Calculated properties

Compound & Case & Functional & Minimum Fe–O_carboxyl bond distance [Å] & Longest bonded Fe–O(carboxy) distance [Å] & Fe–N(amine) bond length [Å] \\
\hline
[Fe(C10H12N2O8)]²⁻ dissolved in water & distorted octahedral, quintet, ligand bound by 2 amine N and 4 carboxyl O; ligand, in any protonation state: ethylenediaminetetraacetate & B3LYP-D4/C-PCM with no outer waters & 2.099 & 2.148 & 2.265 \\